Calculated properties

Formula  System  Method  Remark  Defect-induced Ga 2p BE shift in the initial-state approximation (one atom, 1.3 Å from the defect center) [eV]  Defect-induced N 1s BE shift in the initial-state approximation (one atom, 2.1 Å from the defect center) [eV]  Defect-induced O 1s BE shift in the initial-state approximation (one atom, 2.2 Å from the defect center) [eV]  Defect-induced N 1s BE shift in the initial-state approximation (one atom, 2.4 Å from the defect center) [eV]  Defect-induced O 1s BE shift in the initial-state approximation (one atom, 2.5 Å from the defect center) [eV]  Defect-induced Ga 2p BE shift in the initial-state approximation (one atom, 2.7 Å from the defect center) [eV]
SiO2 on the polar faces of GaN  Ga dangling bond (backed by three N) with added Cl (charge +2; 0.1 Å into the amorphous SiO2 from the interface at the Ga face (0001) of GaN; nearest its centre are Cl at 1.3 Å, Ga at 1.3 Å and N at 2.1 Å) in a stack  PBEsol on HSE06 geometries  atoms' shifts narrowly missed their lab check; one small model of the interface; the passivant doesn't stay bonded at the defect; the defect has rebonded away from its first site  2.17  1.46  4.14  1.48  0.86  1.17